Simulation summary

crystal; case; theory; remark; net Rh atom uptake per ALD cycle at 300 °C [atoms/nm²]; net Rh atom uptake per ALD cycle at 400 °C [atoms/nm²]
thermal ALD of Rh on Rh(111) from Rh(C2H4)2(acac), then chd; doses: 10 Pa for 2 s then 100 Pa for 10 s, with 5 s purges, acac: acetylacetonate, chd: 1,3-cyclohexadiene; a mean-field microkinetic model on r2SCAN+rVV10//rev-vdW-DF2 (worse than guessing on published processes); "this model missed its lab check; the model has no sink for the precursor's carbon, so any that stays limits growth; the slab's lower magnetic state isn't used; no growth of Rh, with solid C favoured; that may be false, as this functional puts deposition too far uphill"; 0.025; 0.00